[B3LYP] Ca4AsPF2 in Pmm2: calculated band gap = 2.21 eV
[PBEsol] TiAgB in Cmcm: energy of formation = -0.55 eV per atom
[HSE06] GaBF4 in I-42m: volume = 16.2 Å³ per atom
[r2SCAN] KCaI2Br in P1, (001) biaxial strain, ε∥ = +3%, ε⊥ = 0: static permittivity = 6.4
[r2SCAN] cesium hafnium fluoride Cs2HfF6 in P-3m1: energy of formation = -3.72 eV per atom
[r2SCAN] potassium tantalum oxide KTaO3 in Pm-3m (remark: without LO-TO splitting): top optical phonon = 531 cm⁻¹ [lab value: highest zone-centre phonon = 838 cm⁻¹ (cubic perovskite, 232 K, infrared reflectance)]
[HSE06] tin lead silicide Sn2PbSi in P-6m2, -3% axial strain along [0001] at fixed cross-section: energy relative to the unstrained cell = 9.792 meV/atom, uniaxial stress, positive in tension = -3.302 GPa
[r2SCAN+D3(BJ)] scandium sulfide Sc2S3 in R-3, at 0.5 GPa (remark: without LO-TO splitting): top optical phonon = 364 cm⁻¹